{"formula": "NiAs-type MoN", "sg": "P63/mmc, no. 194", "xc": "DFT-PBE", "DOS near EF (about ±0.2 eV) [states/eV per atom]": 0.466, "average electron speed at the Fermi level [10⁵ m/s]": 6.955}